Calculated properties

## rock-salt TiN (space group Fm-3m), (001) surface, 4.2 Å film
rev-vdW-DF2 results
density of states within about 0.2 eV of the Fermi level: 0.552 states/eV per atom

## Nb3Te4 (space group P63/m)
DFT-PBE results
density of states within about 0.4 eV of the Fermi level: 0.434 states/eV per atom

## CoPtNi (space group P3m1)
MACE-MPA-0 (machine-learned potential) results
elastic constant C44: 87.90 GPa

## NiCu2Al4 (space group R3m)
EAM (force field) results
shear modulus (Hill average): 28.18 GPa
Young's modulus (Hill average): 75.40 GPa
elastic constant C11: 127.5 GPa
elastic constant C12: 65.49 GPa
elastic constant C13: 54.95 GPa
elastic constant C33: 100.6 GPa

## rhombohedral Pb₅S₃Te₂ (space group R3̄m)
MACE-MPA-0 (machine-learned potential) results
bulk modulus: 43 GPa

## AlHfN2F (space group P-6m2), (11-20) surface, 10.0 Å film
DFT-PBE results
ionization potential: 4.34 eV

## LuAgSe2 (space group P212121)
DFT-PBEsol results
volume: 22.8 Å³ per atom

## HgZnS2O8 (space group Pm)
PBE+D3(BJ) results
remark: doubtful: it includes the strain energy of another functional's geometry
energy of formation: -1.26 eV per atom